Relaxed structures from a DFT study of interstitial O near the interface of SiO2 on Si(001) (model 2)

They can include metastable forms and reference structures, such as a clean host or a free molecule. Learned potentials proposed many of the starting structures, and made any amorphous part.

A periodic cell (H12O169Si334, charge -2), relaxed in HSE06:
515
Lattice="12.1738 12.1738 0 -12.1738 12.1738 0 0.0833 -0.0539 29.9199" pbc="T T T"
H -0.09 8.149 0.051
H -0.027 20.319 0.124
Si -3.14 6.934 0.242
Si -3.059 19.142 0.344
Si 7.013 10.701 0.471
Si -5.136 10.778 0.543
Si 4.092 5.238 0.722
O -4.341 7.942 0.676
O 7.902 7.997 0.682
Si 4.104 17.396 0.666
Si -11.246 12.564 0.837
Si 0.948 12.577 0.829
O -3.609 5.591 1.009
Si -2.15 3.008 1.125
O 3.912 6.8 1.107
Si -1.034 7.743 1.102
Si -2.151 15.201 1.111
O -3.607 17.854 1.148
O 3.946 18.95 1.088
Si 0.006 4.084 1.171
O -10.137 11.409 1.175
O 2.042 11.415 1.189
H -8.649 13.391 1.19
H 3.503 13.367 1.199
Si -7.269 13.944 1.234
Si 4.897 13.881 1.188
Si -0.003 16.272 1.226
Si -0.975 19.933 1.184
Si -1.258 11.648 1.268
Si 10.907 11.621 1.288
Si -4.857 8.867 1.943
O 2.984 9.089 1.928
O 2.986 21.25 1.908
Si 7.326 8.866 1.956
Si -6.023 12.241 2.222
Si 6.15 12.185 2.17
Si 1.115 2.335 2.292
Si -3.445 4.589 2.288
Si 1.121 14.51 2.299
Si 4.745 15.887 2.346
Si -3.449 16.753 2.326
Si 3.554 7.644 2.444
Si -7.465 15.916 2.421
Si 3.565 19.808 2.425
Si -0.127 6.043 2.452
Si -1.179 9.653 2.47
Si -9.651 10.546 2.47
Si 2.513 10.552 2.487
Si -2.253 13.328 2.495
Si 9.917 13.309 2.5
Si -0.112 18.216 2.517
Si -1.161 21.834 2.527
Si -6.573 8.008 3.521
Si 5.603 7.999 3.529
Si 6.722 16.421 3.549
Si -3.138 9.189 3.625
Si 9.037 9.182 3.648
Si -7.81 11.489 3.619
Si 4.37 11.482 3.614
Si -4.243 12.831 3.65
Si 7.914 12.806 3.623
Si -5.46 16.419 3.584
Si 2.932 2.978 3.704
Si 1.788 6.656 3.704
Si 2.962 15.16 3.67
Si 1.817 18.828 3.72
Si -1.887 5.453 3.842
Si 0.63 10.207 3.845
Si -0.531 1.809 3.879
Si -0.526 13.979 3.884
Si -1.883 17.602 3.885
Si 0.658 22.396 3.865
Si -6.047 6.114 4.897
Si 6.127 6.117 4.918
Si -2.532 7.35 5.048
Si -7.235 9.711 5.028
Si 4.944 9.708 5.029
Si -3.682 10.989 5.025
Si 8.487 10.987 5.03
Si -8.507 13.317 4.989
Si 3.681 13.323 4.97
Si -4.869 14.632 5.021
Si 7.299 14.623 4.99
Si 2.38 4.823 5.061
Si 0.046 12.096 5.134
Si 2.409 16.988 5.057
Si -2.535 19.513 5.066
Si 0.053 24.283 5.144
Si -1.202 3.645 5.171
Si 1.218 8.408 5.172
Si -1.186 15.802 5.199
Si 1.233 20.585 5.181
Si 4.282 5.47 6.315
Si 4.296 17.641 6.316
Si -4.318 6.69 6.401
Si -0.676 7.879 6.44
Si -9.066 9.084 6.415
Si 3.102 9.082 6.404
Si -5.469 10.352 6.412
Si 6.703 10.353 6.419
Si -1.84 11.533 6.41
Si 10.335 11.534 6.407
Si -10.281 12.728 6.437
Si 1.897 12.725 6.415
Si -6.696 13.986 6.363
Si 5.482 13.989 6.354
Si -3.063 15.193 6.448
Si 9.104 15.191 6.424
Si -4.321 18.868 6.421
Si -0.669 20.05 6.442
Si 0.612 4.263 6.5
Si 0.637 16.429 6.503
Si 3.674 7.262 7.748
Si -6.084 12.172 7.747
Si 6.091 12.178 7.746
Si -7.297 15.823 7.72
Si 4.884 15.82 7.72
Si 3.68 19.432 7.75
Si 1.249 2.392 7.781
Si -3.677 4.86 7.762
Si -0.039 6.082 7.824
Si -4.898 8.517 7.765
Si 7.275 8.522 7.777
Si -1.237 9.722 7.783
Si -9.697 10.906 7.783
Si 2.481 10.908 7.772
Si -2.435 13.354 7.774
Si 9.736 13.359 7.765
Si 1.261 14.554 7.779
Si -3.674 17.038 7.775
Si -0.027 18.252 7.823
Si -1.237 21.895 7.782
Si -0.593 1.77 9.12
Si 3.066 3.032 9.121
Si 1.827 6.711 9.122
Si -6.711 7.904 9.131
Si 5.458 7.91 9.135
Si -3.07 9.109 9.12
Si 9.107 9.114 9.126
Si 0.619 10.327 9.114
Si -7.887 11.559 9.124
Si 4.287 11.563 9.122
Si -4.257 12.746 9.115
Si 7.919 12.751 9.113
Si -0.586 13.942 9.121
Si 3.072 15.2 9.122
Si -5.492 16.415 9.127
Si 6.686 16.413 9.127
Si 1.832 18.882 9.126
Si 0.615 22.497 9.12
Si -1.862 5.45 9.155
Si -1.854 17.627 9.159
Si -1.233 3.59 10.463
Si 2.436 4.87 10.454
Si -6.08 6.089 10.474
Si 6.093 6.093 10.475
Si -2.454 7.308 10.485
Si 1.222 8.532 10.505
Si -7.311 9.742 10.487
Si 4.865 9.751 10.49
Si -3.653 10.932 10.487
Si 8.522 10.939 10.49
Si 0.019 12.125 10.511
Si -8.511 13.368 10.489
Si 3.667 13.367 10.496
Si -4.889 14.554 10.461
Si 7.287 14.555 10.466
Si -1.229 15.765 10.463
Si 2.439 17.039 10.454
Si -2.449 19.486 10.489
Si 1.221 20.702 10.51
Si 0.014 24.299 10.511
Si 0.598 4.242 11.783
Si 4.265 5.48 11.811
Si -4.269 6.723 11.844
Si -0.636 7.934 11.845
Si -5.487 10.353 11.832
Si 6.688 10.368 11.84
Si -3.06 15.126 11.804
Si 9.114 15.127 11.81
Si 0.599 16.422 11.786
Si 4.267 17.649 11.813
Si -4.268 18.903 11.845
Si -9.135 9.182 11.866
Si 3.039 9.186 11.864
Si -1.816 11.492 11.862
Si 10.357 11.494 11.87
Si -10.32 12.731 11.869
Si 1.855 12.734 11.874
Si -6.694 13.956 11.857
Si 5.484 13.956 11.867
Si -0.635 20.108 11.855
Si 1.248 2.432 13.13
Si -3.677 4.819 13.08
Si -0.058 6.064 13.114
Si 3.681 7.335 13.134
Si 1.241 14.612 13.131
Si -3.675 16.994 13.072
Si -0.055 18.241 13.128
Si 3.678 19.503 13.135
Si -4.83 8.59 13.208
Si 7.344 8.601 13.212
Si -6.153 12.111 13.244
Si -2.473 13.297 13.196
Si 9.701 13.301 13.204
Si -7.279 15.824 13.157
Si 4.898 15.824 13.166
Si -1.2 9.715 13.316
Si -9.751 10.94 13.346
Si 2.425 10.941 13.348
Si 6.025 12.121 13.268
Si -1.2 21.891 13.324
Si -0.58 1.782 14.429
Si -1.906 5.418 14.448
Si 1.789 6.735 14.36
Si -0.587 13.961 14.431
Si -1.91 17.59 14.45
Si 1.792 18.919 14.38
Si 3.084 3.025 14.487
Si -6.665 7.953 14.496
Si 5.51 7.965 14.501
Si 3.075 15.211 14.487
Si -5.441 16.441 14.496
Si 6.735 16.44 14.513
Si -4.32 12.67 14.571
Si 7.863 12.691 14.597
Si -3.049 9.158 14.69
Si 9.123 9.171 14.699
Si -7.913 11.498 14.741
Si 0.592 10.341 14.759
Si 4.254 11.502 14.756
Si 0.594 22.516 14.766
Si -1.206 3.586 15.747
Si 2.544 4.977 15.656
Si 2.538 17.156 15.672
Si -5.829 6.2 15.8
Si -4.798 14.604 15.796
Si 7.388 14.621 15.84
Si -1.221 15.759 15.759
Si -5.827 18.375 15.788
Si -2.784 19.283 15.844
Si -2.779 7.104 15.851
Si -0.03 0.145 16.005
Si 1.144 8.338 15.958
Si -0.035 12.318 15.999
Si -8.504 13.453 15.964
Si 3.642 13.465 15.963
Si 1.149 20.523 15.985
Si -7.324 9.562 16.093
Si 4.853 9.567 16.114
Si -3.707 10.97 16.138
Si 8.478 10.991 16.16
O -4.312 6.647 16.409
O -4.314 18.822 16.402
Si 0.615 4.46 16.908
Si 0.6 16.645 16.913
Si 4.22 6.028 16.991
Si 4.212 18.212 17.014
Si -0.698 7.263 17.117
Si -2.864 14.743 17.131
Si -0.711 19.451 17.116
Si -2.093 12.441 17.202
Si 10.103 12.452 17.244
Si -6.595 14.165 17.193
Si 5.547 14.182 17.185
Si 9.348 14.774 17.159
Si 3.192 8.212 17.271
Si -10.386 13.083 17.332
Si 1.762 13.107 17.349
Si 3.214 20.407 17.294
O -0.058 5.823 17.542
Si -5.454 9.954 17.529
Si 6.733 9.979 17.547
O -0.072 18.012 17.54
O -6.848 15.508 18.072
O 5.287 15.522 18.068
H -10.026 11.95 18.218
H 2.142 11.966 18.216
O -6.079 13.024 18.218
O 6.03 13.042 18.223
Si 1.465 3.002 18.488
O -0.85 7.991 18.548
Si 1.417 15.205 18.521
O -0.873 20.189 18.538
O -3.036 3.383 18.608
O -3.168 15.455 18.581
Si 4.275 4.413 18.671
Si 4.241 16.589 18.691
O 2.932 8.504 18.864
O 3.064 20.739 18.898
O 2.9 3.605 18.978
Si -6.135 11.622 19.01
Si 5.991 11.64 19.009
O 2.864 15.794 19.013
O -2.179 10.156 19.051
O 9.982 10.166 19.121
Si -4.916 8.392 19.344
O -3.353 7.896 19.423
Si 7.263 8.432 19.369
Si -1.663 11.659 19.355
Si 10.508 11.665 19.41
O -5.901 7.091 19.48
O 6.206 7.19 19.452
Si -1.923 8.65 19.532
O -3.356 20.079 19.467
O -7.617 11.484 19.642
O 4.491 11.452 19.594
Si -1.919 20.823 19.568
O 0.496 2.959 19.781
O -0.095 11.744 19.797
O 0.423 15.215 19.791
O -0.109 23.908 19.891
O 4.826 5.007 20.056
O 4.83 17.133 20.092
O -5.062 11.609 20.222
Si -3.408 15.341 20.19
Si 8.919 15.378 20.209
O 7.03 11.717 20.251
Si 2.895 8.364 20.484
O -4.306 14.046 20.523
O 7.905 14.153 20.451
Si 3.003 20.575 20.517
Si 5.356 6.422 20.632
H -5.178 9.192 20.558
H 7.02 9.253 20.574
O -2.508 12.175 20.632
O 9.618 12.208 20.646
Si 5.391 18.539 20.653
O -9.827 12.251 20.779
O 2.301 12.287 20.798
O -4.247 16.573 20.776
O -1.845 2.851 20.899
Si 3.613 11.334 20.947
O -1.956 15.128 20.862
O 1.499 20.179 20.943
O -3.896 4.492 20.955
O 4.044 7.328 20.97
O 1.407 7.965 20.968
O -1.223 8.717 20.969
Si -8.475 11.372 21.007
Si -4.033 12.551 21.037
Si 8.101 12.65 21.009
O 4.124 19.494 21.006
O -1.151 20.877 20.973
O 3.186 9.801 21.134
Si 0.716 12.186 21.145
Si -0.265 2.787 21.186
O -8.826 9.81 21.216
Si -11.389 12.153 21.193
Si -0.387 15.011 21.179
O 0.089 13.557 21.705
Si 0.075 20.124 21.725
O 0.205 1.364 21.782
Si -0.008 7.989 21.757
O -0.385 18.592 21.792
O -5.839 5.963 21.916
O -0.493 6.456 21.858
O -5.863 18.255 21.877
O 4.524 11.734 22.202
Si -4.963 16.914 22.23
O 0.075 3.921 22.255
O 0.595 11.061 22.265
O -7.618 11.897 22.259
O -0.032 16.074 22.309
Si 7.384 16.946 22.293
O 0.737 23.204 22.321
H -4.212 12.383 22.477
H 7.915 12.557 22.456
O 6.653 15.562 22.735
O -5.947 15.747 22.78
Si -0.144 5.344 22.964
Si -0.228 17.521 22.994
O 0.055 8.749 23.191
O 0.181 20.85 23.174
O -3.789 17.045 23.265
O -3.87 5.217 23.555
Si 0.002 10.333 23.566
Si 0.126 22.416 23.576
O 1.216 5.8 23.666
O 1.171 17.912 23.7
O 10.807 10.818 23.788
O -1.49 10.907 23.809
Si 4.657 12.102 23.766
Si -7.557 12.303 23.834
O 5.115 13.647 23.774
O -7.285 13.862 23.967
O -1.314 5.353 24.065
Si 6.187 14.789 24.087
O -1.355 17.675 24.084
Si -6.271 15.118 24.262
O 5.725 11.164 24.513
O -9.002 11.912 24.455
O 3.209 11.947 24.459
Si -2.709 4.824 24.627
O -6.436 11.43 24.601
Si -2.866 17.357 24.631
O -3.53 19.001 24.569
O 8.288 10.835 24.666
O -2.553 3.22 24.766
O 0.951 10.626 24.842
O -3.956 10.677 24.832
O 7.425 14.059 24.842
O -2.618 15.606 24.817
O 6.098 6.234 24.881
O 6.78 8.775 24.925
O -4.936 14.383 24.879
O 1.021 22.669 24.901
O -5.833 8.899 25.009
Si 9.811 11.172 25.006
Si -2.481 11.297 25.041
O 5.5 15.905 25.018
O 3.257 17.4 24.992
O 5.635 18.523 24.982
O 3.283 5.546 25.135
O -2.658 12.902 25.146
Si 1.706 5.503 25.172
O 9.807 12.785 25.249
O -6.989 16.153 25.24
Si 1.664 17.561 25.175
Si 7.281 7.271 25.268
Si 6.882 10.325 25.266
Si -5.445 10.433 25.369
Si -3.398 14.371 25.42
O 1.124 4.016 25.549
Si -9.737 10.982 25.529
Si 2.408 10.979 25.475
Si 8.923 14.121 25.463
Si 4.759 17.252 25.473
O 1.022 16.136 25.629
Si 4.792 5.736 25.735
O 3.266 9.655 25.724
Si -6.122 7.605 25.913
O -8.824 9.705 25.917
O -2.997 5.479 26.08
O 1.052 6.636 26.136
H -8.44 15.157 26.148
O 10.317 10.217 26.207
O -1.829 10.423 26.248
O 1.307 18.785 26.185
O 4.463 7.425 26.285
O -2.844 17.469 26.335
O -9.146 14.617 26.546
O 2.93 14.599 26.582
Si 1.519 2.949 26.705
O 0.583 1.596 26.822
O -4.814 7.228 26.782
Si 1.4 15.07 26.785
Si 3.751 8.66 26.929
O 6.828 10.614 26.879
O -9.971 11.742 26.932
O 2.194 11.716 26.899
O 0.497 13.705 26.855
O -4.637 19.357 26.893
O -7.326 7.874 26.952
O -5.54 10.582 26.999
O 8.812 14.401 27.046
O -3.468 14.436 27.053
O 4.734 17.241 27.09
H 3.655 14.82 27.171
O 4.886 5.302 27.309
Si -3.924 5.99 27.302
Si -8.436 8.976 27.314
Si 1.026 7.454 27.525
O -0.214 8.548 27.482
Si -3.741 18.134 27.469
O -0.126 20.703 27.47
Si -1.014 22.076 27.539
Si -1.047 9.95 27.567
Si 1.09 19.6 27.564
Si -11.222 12.429 27.675
Si 0.969 12.385 27.7
O 2.397 8.267 27.773
O 7.289 16.925 27.753
O -0.143 23.418 27.807
O 2.428 20.447 27.939
O 4.662 9.606 27.958
O -0.102 11.208 27.952
O 5.42 14.976 28.041
O 1.239 3.74 28.084
O -6.61 15.113 28.108
Si 5.759 16.575 28.126
O -4.737 16.996 28.074
Si 5.852 10.677 28.191
O 1.171 15.855 28.167
O 5.356 12.263 28.262
O -6.751 12.462 28.325
Si -6.301 16.699 28.26
O -7.745 10.007 28.368
Si -6.369 10.883 28.38
O 9.379 12.328 28.53
O -2.817 12.37 28.511
Si 8.844 13.85 28.544
Si -3.324 13.914 28.535
O -3.062 6.526 28.569
O 0.889 6.307 28.701
O -2.185 9.825 28.746
O 0.891 18.455 28.714
O -2.846 18.722 28.705
O -2.112 21.968 28.749
Si 5.778 13.672 28.967
Si -6.313 13.852 29.046
Si 1.312 4.822 29.249
O -10.913 12.905 29.197
O 1.346 12.911 29.196
O 7.375 13.776 29.201
Si 1.279 16.975 29.296
O -4.719 13.847 29.355
O -2.363 14.86 29.439
O -2.458 2.671 29.467
Si -2.772 11.13 29.575
Si 9.415 11.066 29.581
O 5.454 17.19 29.581
O 2.83 4.784 29.84
O 2.831 16.937 29.811
O -6.664 17.18 29.769
